Simulation summary

TiIrGe (P-6m2, hexagonal), ε = +1.5% along [0001], all other strain components zero
functional: PET-OMat-S (machine-learned potential)
strain energy: 3.084 meV per atom
uniaxial stress σ (positive in tension): 4.136 GPa

Rb<sub>2</sub>SeCl<sub>4</sub>IBr (I4mm, tetragonal), (110) in-plane biaxial strain of +2.4%
functional: DFT (PBEsol)
strain energy: 2.090 meV per atom
average in-plane normal stress (+ tensile, − compressive): 0.419 GPa

rutile SnO2 (P42/mnm), -1.2% biaxial strain in the (100) plane
functional: r2SCAN-L
strain energy: 2.877 meV per atom
average in-plane normal stress (+ tensile, − compressive): -3.127 GPa

4H-Ag (P63/mmc), +2% biaxial strain in the (0001) plane
functional: optB88-vdW
remark: doubtful
strain energy: 7.896 meV per atom

4H-SiC (P63mc), +3% biaxial strain in the (10-10) plane, other dimensions held
functional: AM05
strain energy: 31.02 meV per atom
average in-plane normal stress (+ tensile, − compressive): 14.89 GPa

Pb<sub>2</sub>Sn<sub>2</sub>S<sub>3</sub>Se (R-3m, rhombohedral), uniaxial strain ∥ [0001]: -3%
functional: r2SCAN+rVV10
strain energy: 3.802 meV per atom
uniaxial stress σ (positive in tension): -1.516 GPa

skutterudite IrSb<sub>3</sub>, -2.4% equibiaxial strain in (111), other strain components zero
functional: DFT (r2SCAN)
strain energy: 24.98 meV per atom
average in-plane normal stress (+ tensile, − compressive): -6.968 GPa

CdSnO<sub>3</sub> (P2<sub>1</sub>/m, monoclinic), uniaxial strain ∥ [010]: -2.25%
functional: MACE-MPA-0 (machine-learned potential)
strain energy: 3.696 meV per atom
uniaxial stress σ (positive in tension): -3.444 GPa